First-principles data

| Formula | Space group | Functional | Result |
|---|---|---|---|
| TaGdBa2O6 | Fm-3m | r2SCAN meta-GGA | average Ba Bader charge 1.59 e; average Gd Bader charge 2.12 e; average Ta Bader charge 3.00 e; average O Bader charge -1.38 e |
| ThCuLiSe3 | Cmcm | r2SCAN meta-GGA | average Li Bader charge 0.93 e; average Cu Bader charge 0.26 e; average Th Bader charge 2.19 e; average Se Bader charge -1.13 e |
| PbNa3K3Cl8 | R-3m | r²SCAN+rVV10 | average K Bader charge 0.85 e; average Na Bader charge 0.89 e; average Pb Bader charge 1.27 e; average Cl Bader charge -0.81 e |
| K2NaPuBr6 | P21/c | r²SCAN+U | average K Bader charge 0.87 e; average Na Bader charge 0.88 e; average Pu Bader charge 1.95 e; average Br Bader charge -0.76 e |
| Ag2ZnP2S6 | C2/c | r²SCAN+rVV10 | average Ag Bader charge 0.44 e; average Zn Bader charge 1.02 e; average P Bader charge 1.24 e; average S Bader charge -0.73 e |
| Zr4SiTe2 | I4/mcm | r2SCAN meta-GGA | average Zr Bader charge 1.04 e; average Si Bader charge -1.67 e; average Te Bader charge -1.26 e |
| SnIn2Pd3La3 | Amm2 | r2SCAN meta-GGA | average La Bader charge 1.44 e; average Pd Bader charge -1.19 e; average In Bader charge -0.17 e; average Sn Bader charge -0.40 e |
| Ag3ZnCl6 | Cmc21 | r2SCAN meta-GGA | average Ag Bader charge 0.72 e; average Zn Bader charge 1.18 e; average Cl Bader charge -0.56 e |
| AuRh5Zr6 | Immm | r2SCAN meta-GGA | average Zr Bader charge 1.58 e; average Rh Bader charge -1.58 e; average Au Bader charge -1.62 e |
| TlBiC2O6 | C2/c | r2SCAN meta-GGA | average Tl Bader charge 0.86 e; average Bi Bader charge 2.15 e; average C Bader charge 2.34 e; average O Bader charge -1.28 e |
| NiFeAs | P4/nmm | r2SCAN meta-GGA | average Fe Bader charge 0.42 e; average Ni Bader charge 0.05 e; average As Bader charge -0.47 e |
| NiSrOS | P4/nmm | r2SCAN meta-GGA | average Sr Bader charge 1.53 e; average Ni Bader charge 1.07 e; average O Bader charge -1.27 e; average S Bader charge -1.33 e |